A15 Nb3Si (Pm-3n, No. 223), Mg_Si defect, sublattice concentration 1/8 by r²SCAN => energy of substitution 2.64 eV
tetragonal Ba2CuSi2O7 (P-42_1m, No. 113), Cl_O defect (site 1 of 3), sublattice concentration 1/28 by HSE => energy of substitution 4.72 eV
orthorhombic NbRh (Pmma, No. 51), Au_Rh defect (site 1 of 2), sublattice concentration 1/12 by DFT-LDA (remark: doubtful: it includes the strain energy of another functional's geometry) => energy of substitution 0.46 eV
tetragonal TiMnCu4Ga2 (P4/mmm, No. 123), Ag_Ti defect, sublattice concentration 1/4 by r²SCAN => energy of substitution 1.53 eV
monoclinic Sn5Ge5Si2 (Pm, No. 6), C_Ge defect (next to 2 Ge and 2 Sn), sublattice concentration 1/10 by r2SCAN+SOC (remark: doubtful: it includes the strain energy of another functional's geometry) => energy of substitution 3.30 eV
tetragonal RuSn2 (I4/mcm, No. 140), Mg_Sn defect, sublattice concentration 1/16 by r2SCAN+SOC (remark: doubtful: it includes the strain energy of another functional's geometry) => energy of substitution -0.06 eV
trigonal SnB2O3F2 (P31m, No. 157), Al_Sn defect, sublattice concentration 1/8 by rVV10 => energy of substitution -0.02 eV
tetragonal ordered Ba0.5Sr0.5AgTeF (P4mm, No. 99), Y_Sr defect, sublattice concentration 1/4 by r²SCAN => energy of substitution 1.91 eV
rhombohedral SrNiCuZn (R3m, No. 160), Cd_Zn defect, sublattice concentration 1/8 by MACE-MPA-0 (machine-learned potential) => energy of substitution 0.48 eV
monoclinic Ti7WC6N2 (Pm, No. 6), Mo_Ti defect (site 1 of 7), sublattice concentration 1/14 by r2SCAN+rVV10 => energy of substitution 2.10 eV
trigonal InAl5N3P3 (P3m1, No. 156), Ge_P defect (next to 3 Al and 1 In), sublattice concentration 1/12 by r²SCAN (remark: doubtful) => energy of substitution 1.94 eV
rhombohedral SrAg3Se3 (R-3, No. 148), Au_Ag defect, sublattice concentration 1/12 by PET-OMat-S (machine-learned potential) => energy of substitution 0.29 eV